First-principles data

At the HISS level, a Si dangling bond (backed by three Si) near the interface of SiO2 on Si(001) (model 3) (0.8 Å into the Si from interface 2, total charge +1, reaction: Si-H + H on an anion → bare Si + H2) (remark: one path at one site in one model; the H2 is bound to the site; the same calculation in HSE06 missed its lab check) shows an ETS − [E(DB⁰) + E(H₂, gas) + E(h⁺ at Si VBM)] of 0.26 eV and a final-state energy minus the summed energies of the lone neutral dangling bond, gas-phase H₂ and a hole at the Si valence band edge of -0.05 eV.